First-principles data

C on O's site in tetragonal PbTiO3 (P4mm) (on the 2c site with 2 Ti neighbours at a mean 1.97 Å) was studied in DD-RSH-CAM, where its nearest-neighbor C-O distance (charge state +6) equals 1.26 Å and its C displacement from the ideal lattice site, charge state +6 equals 2.07 Å.